| Compound | Symmetry | System | Theory | Remark | Result |
|---|---|---|---|---|---|
| amorphous Ta2O5 with 4.7 OH per nm² | - | O atom (in C3H8AlO2; bonded to C and Al; accepting an H bond from O) of the adsorbed product of the step O-AlMe(OiPr)* + H2O → O-Al(OH)(OiPr)* + CH4 (earlier: AlMe2(OiPr) monomer binds at O-H and loses Me as CH4), coverage 0.79 per nm² | r2SCAN on r2SCAN+rVV10 geometries | one small patch, and a learned potential made the glass; the surface is metastable, as it has a lower form; the product may have lower forms | ground-state QTAIM charge of O -1.36 e; final-state Bader charge of O, including the core-hole charge -0.77 e; Bader electrons gained by the adsorbate upon core-hole creation (overestimates the charge transfer) 0.14 |
| A-type lanthana | - | Y–Ge complex (Y<sub>La</sub>–Ge<sub>La</sub>), defect charge of -3 | DFT (r2SCAN) | - | mean QTAIM charge q(O) of 2 atoms 3.4 Å from the centre of the defect -1.41 e; q<sub>Bader</sub>(O) for one atom 3.6 Å from the defect center -1.34 e; q<sub>Bader</sub>(O) for one atom 3.8 Å from the defect center -1.38 e; q<sub>Bader</sub>(O) for one atom 4.0 Å from the defect center -1.40 e; q<sub>Bader</sub>(O) for one atom 4.1 Å from the defect center -1.37 e; q<sub>Bader</sub>(O) for one atom 4.5 Å from the defect center -1.46 e |
| hydroxylated w-ZnO(0001) with a bridging OH coverage of 5.6 nm⁻² | - | surface O atom (bonded to 2 H and Zn; donating 2 H bonds to O; 0.6 Å above the adsorbate-free surface's top heavy atom) beside reacted HCOOH (split into OH (on Zn) and CHO (on O and Zn)), at a coverage of 0.92/nm² | r2SCAN on r2SCAN+rVV10 geometries | the slab has an unscreened polarization field; other products may be lower | ground-state QTAIM charge of O -1.34 e; final-state Bader charge of O, including the core-hole charge -0.84 e |
| germanium (100) surface (2×1) whose dimers each carry one hydrogen atom and one OH group, with all the groups on the same side of the row | - | surface O atom (bonded to H, and to Si of the adsorbate; donating an H bond to O; 0.2 Å above the adsorbate-free surface's top heavy atom) beside reacted SiHCl3 (split into Cl3HOSi (with OH from the slab, with no bond to the surface) and H (on Ge)), at a coverage of 0.78/nm² | r2SCAN on r2SCAN+rVV10 geometries | other products may be lower | ground-state QTAIM charge of O -1.53 e; final-state Bader charge of O, including the core-hole charge -0.91 e |
| Pt(111), with a quarter layer of O in fcc hollows (2×2) | - | surface O atom (bonded to Pt, and to C of the adsorbate; 0.9 Å above the adsorbate-free surface's top heavy atom) beside reacted pyridine (split into C5H4N (on O and Pt) and H (on Pt)), coverage 0.94 per nm² | r2SCAN on r2SCAN+rVV10 geometries | other products may be lower | ground-state QTAIM charge of O -1.08 e; final-state Bader charge of O, including the core-hole charge -0.70 e |
| copper(I) oxide | Pn-3m | H–Cl complex (H<sub>i</sub>–Cl<sub>O</sub>), charge -2, atom: O with 5 Cu at 1.86 to 2.34 Å, part of the defect | DFT (r2SCAN) | - | O Bader charge q (ground state) -1.12 e; Bader charge difference Δq of O (defective minus pristine crystal) -0.02 e |
| monoclinic hafnia | P2<sub>1</sub>/c | Ta–Sn complex (Ta<sub>Hf</sub>–Sn<sub>Hf</sub>), defect charge of -1 | DFT (r2SCAN) | - | q<sub>Bader</sub>(O) for one atom 1.2 Å from the defect center -1.23 e; q<sub>Bader</sub>(O) for one atom 1.6 Å from the defect center -1.30 e; q<sub>Bader</sub>(O) for one atom 2.6 Å from the defect center -1.29 e; q<sub>Bader</sub>(O) for one atom 2.7 Å from the defect center -1.33 e; q<sub>Bader</sub>(O) for one atom 2.9 Å from the defect center -1.32 e; q<sub>Bader</sub>(O) for one atom 3.0 Å from the defect center -1.32 e |
| α-cristobalite SiO2(101) with 4.9 single silanols per nm² | - | surface O atom (bonded to Si, and to Ga of the adsorbate; 0.3 Å below the adsorbate-free surface's top heavy atom) beside the adsorbed product of the step O-Ga(NMe2)2* + H → O-Ga(NMe2)* + HNMe2 (earlier: Ga(NMe2)3 monomer binds at O-H and loses NMe2 as HNMe2), coverage 0.61 per nm² | r2SCAN on r2SCAN+rVV10 geometries | the product may have lower forms | ground-state QTAIM charge of O -1.48 e; final-state Bader charge of O, including the core-hole charge -0.85 e |